crystal & system & theory & remark & result \\
\hline
free-standing (101) slab of polar orthorhombic (Pca21) Hf0.5Zr0.5O2 with 8 cation layers & polar axis c, Hf and Zr in alternate planes, with 1 × (F⁻ added on the positive face and O replaced by F on the negative face) per 37 Å² cell & r2SCAN+rVV10 & not checked against measurements & polar displacement at the film center normalized to the bulk value (along the bulk polar direction) 110 %; size of the in-plane polar shift between the cation and anion sublattices in the middle of the film 0.221 Å; polar cation shift u⊥ w.r.t. anions (film center, toward the + face) 0.227 Å \\
free-standing (111) slab of polar orthorhombic (Pca21) HfO2 with 5 cation layers & polar axis c, at +1.5% biaxial strain, with 1 × (OH⁻ added on the positive face and H⁺ added on the negative face) per 46 Å² cell & r2SCAN+rVV10 & not checked against measurements & polar displacement at the film center normalized to the bulk value (along the bulk polar direction) 105 %; size of the in-plane polar shift between the cation and anion sublattices in the middle of the film 0.231 Å; polar cation shift u⊥ w.r.t. anions (film center, toward the + face) 0.173 Å \\
free-standing (110) slab of polar orthorhombic (Pca21) ZrO2 with 8 cation layers & polar axis c, at +1.5% biaxial strain, bare & r2SCAN+rVV10 & not checked against measurements & polar displacement at the film center normalized to the bulk value (along the bulk polar direction) 98 %; size of the in-plane polar shift between the cation and anion sublattices in the middle of the film 0.264 Å; absolute value of the out-of-plane polar displacement u_OOP (cations relative to anions, slab centre) 0.000 Å \\
a free-standing (0001) film of 10 cation layers cut from wurtzite (P63mc) ZnO & bare & r2SCAN+rVV10 & not checked against measurements; the relaxation didn't fully converge & polar displacement at the film center normalized to the bulk value (along the bulk polar direction) 89 %; size of the in-plane polar shift between the cation and anion sublattices in the middle of the film 0.000 Å; polar cation shift u⊥ w.r.t. anions (film center, toward the + face) 0.554 Å \\
freestanding (0001)-oriented film of wurtzite AlN (P63mc, 2 cation layers thick) & 2×2 cell, with 3 × (F⁻ added on the positive face and H⁺ added on the negative face) per 33 Å² cell & r2SCAN+rVV10 & not checked against measurements & polar displacement at the film center normalized to the bulk value (along the bulk polar direction) 103 %; size of the in-plane polar shift between the cation and anion sublattices in the middle of the film 0.011 Å; polar cation shift u⊥ w.r.t. anions (film center, toward the + face) 0.603 Å \\